Simulation summary

alpha-cristobalite silica(100), film 7.6 angstroms in thickness by PET-MAD-S 1.6 (machine-learned potential) → specific surface energy 0.62 J m⁻²; vs observed: SiO2 (phase not stated): mean surface energy = 0.287 J/m² (surface free energy in vacuo)
fluorite-type Al2Cu (Fm-3m), (111) surface, 16.5 Å film by r2SCAN+D3(BJ) (remark: doubtful: it includes the strain energy of another functional's geometry) → specific surface energy 1.66 J m⁻²
Cu2O (Pn-3m), (111) surface, 5.0 Å film by PBE → specific surface energy 0.73 J m⁻²
rock-salt TiC (Fm-3m), (110) surface, 9.1 Å film by rSCAN (remark: doubtful: it includes the strain energy of another functional's geometry) → specific surface energy 3.92 J m⁻²; vs observed: TiC (Fm-3m): mean surface energy = 1.19 J/m² (face)
L12 Pd₃Fe(111), film 6.6 angstroms in thickness by PBEsol → specific surface energy 1.79 J m⁻²
CoNiGeSi(010) (Pmc2₁), film 17.7 angstroms in thickness by MACE-MPA-0 (machine-learned potential) → specific surface energy 1.97 J m⁻²
IrPdGe₂(010) (Pmc2₁), film 18.6 angstroms in thickness by PBEsol → specific surface energy 1.69 J m⁻²
titanium nitride (TiN), (001) surface plane, film 14.7 angstroms in thickness by SevenNet-l3i5 (machine-learned potential) → specific surface energy 1.63 J m⁻²
α-quartz germanium dioxide(0001), film 5.7 angstroms in thickness by WC (remark: doubtful: it includes the strain energy of another functional's geometry) → specific surface energy 1.75 J m⁻²
ordered Zr₀.₅Ti₀.₅O₂(100) (C2/m), film 15.2 angstroms in thickness by PBE+U (remark: doubtful: it includes the strain energy of another functional's geometry) → specific surface energy 1.11 J m⁻²
rhombohedral aluminum carbide(101̄1), film 5.8 angstroms in thickness by PBEsol (remark: doubtful: it includes the strain energy of another functional's geometry) → specific surface energy 1.75 J m⁻²
anti-CdCl2-type Cs2O (R-3m), (11-20) surface, 10.3 Å film by PBEsol → specific surface energy 0.21 J m⁻²
BaMnGe (P4/nmm), (100) surface, 9.9 Å film by rev-vdW-DF2 (remark: doubtful: it includes the strain energy of another functional's geometry) → specific surface energy 0.89 J m⁻²
MgIn₅(101̄0) (P6̄2m), film 10.1 angstroms in thickness by PET-OMAD-S (machine-learned potential) → specific surface energy 0.45 J m⁻²
C54 titanium disilicide(001), film 8.5 angstroms in thickness by PBEsol → specific surface energy 2.16 J m⁻²
Mn₃Sn(0001) (P6₃/mmc), film 4.2 angstroms in thickness by PBE (remark: doubtful: it includes the strain energy of another functional's geometry) → specific surface energy 1.43 J m⁻²